compound  case  method  calculated gap between filled and empty levels [eV]
orthorhombic BaPbO3  neutral O vacancy (V_O) (4-fold site), 30-atom simulation cell  r²SCAN  0.000